K$_4$V$_2$O$_7$ (potassium pyrovanadate) (C2/m, #12) | r2SCAN meta-GGA (remark: has imaginary modes; without LO-TO splitting) | highest Γ-point phonon frequency: 916 1/cm